Computed values

PBEsol gives SnGe (I2₁2₁2₁, orthorhombic) ((001) biaxial strain, ε = -1.6%) a longest Sn–X distance (X = first-shell neighbor) of 2.772 Å and a perpendicular strain ε⊥ along the (001) normal of 1.483 %. PBEsol gives K₄SnO₄ (P-1, triclinic) ((001) biaxial strain, ε = -1.5%) a longest Sn–X distance (X = first-shell neighbor) of 1.989 Å and a perpendicular strain ε⊥ along the (001) normal of 1.596 %. r²SCAN gives SnGe₂O₆ (C222, orthorhombic) (at 4 gigapascals) a longest Sn–X distance (X = first-shell neighbor) of 1.916 Å and a ΔV/V0 of -5.263 %. r²SCAN gives SnSi7 (Amm2) (+2% biaxial strain in the (001) plane) a longest Sn–X distance (X = first-shell neighbor) of 2.555 Å and a perpendicular strain ε⊥ along the (001) normal of -1.526 %.